Simulation summary

According to r2SCAN+U, YAgNiF6 (P-31c) has a bulk modulus of 49 GPa.

At the r2SCAN+rVV10 level, PdRb2Sb2 (No. 63) shows a calculated least direct gap with spin-orbit coupling of 1.07 eV.

According to r²SCAN, Hf5NbN6 (C2/m) has a unscreened plasma energy of free electrons of 5.80 eV, a least unscreened plasma energy over polarisations of 5.44 eV, a lowest plasmon of 3.69 eV, a width of clear window above plasmon of 0.00 eV, a plasmonic quality −ε1/ε2 at 633 nm of 2.2 and a sunlight absorbed by an opaque piece of 20 %.

According to r²SCAN, Ca2MgCu2 (C2/c) has a bulk modulus of 42 GPa.

According to r²SCAN, CaNiZnGe2 (I-4m2) has a bulk modulus of 87 GPa.

At the r²SCAN level, Pd3La2Ge5 (No. 72) shows a formation energy of -0.82 eV per atom.

At the r2SCAN+U level, MnFe2Ti3P6O24 (No. 1) shows an elastic constant (C44) of 53.7 GPa, an elastic constant (C55) of 48.0 GPa, an elastic constant (C66) of 50.5 GPa, an elastic constant (C14) of 4.1 GPa, an elastic constant (C15) of -1.1 GPa and an elastic constant (C16) of -2.3 GPa.

According to r2SCAN+U+rVV10 shifted to the HSE06 gap, CoKRbCl4 (No. 11) has a refractive index at long wavelengths of 1.63, an electronic permittivity of 2.65, a refractive index at 589 nm of 1.65, a birefringence at long wavelengths of 0.012, a birefringence at 589 nm of 0.012 and a Abbe number of 42.